Simulation summary

a single H adatom on bare TiC(100)
functional: r2SCAN+rVV10
minimum adatom–C distance in the ground-state adsorption geometry: 1.12 Å
perpendicular height over the clean surface's highest atom, in the most favorable site: 1.18 Å
Bader charge at the lowest-energy site: 0.00 e
abs(μ_spin) on the adatom (Hirshfeld, lowest site): 0.00 μ_B

lone P ad-atom directly on TaC(100), with no layer in between
functional: r2SCAN+rVV10
nearest-neighbor C distance at the saddle point of the minimum-barrier hop: 2.09 Å
perpendicular height at the transition state for the most favourable hop, referenced to the clean surface's highest atom: 1.54 Å
atoms-in-molecules (AIM) charge at the saddle point of the minimum-barrier hop: -0.13 e
size of the adatom's Hirshfeld spin moment at the activated state of the easiest hop: 0.00 μ_B